Simulation summary

a-Mo68Ni18P14 by r2SCAN (remark: a learned potential made the glass) => Kubo–Greenwood ρ_dc at 300 K 139 μΩ-cm
amorphous Zr50N35Ta10B5 by r2SCAN (remark: a learned potential made the glass; some cells are partly ordered) => Kubo–Greenwood ρ_dc at 300 K 288 μΩ-cm
a-Ca68Ti20La12 by r2SCAN (remark: a learned potential made the glass; the alloy has partly unmixed; some cells are partly ordered) => Kubo–Greenwood ρ_dc at 300 K 144 μΩ-cm
amorphous Zr68P19Si8Pt5 by r2SCAN (remark: a learned potential made the glass) => Kubo–Greenwood ρ_dc at 300 K 198 μΩ-cm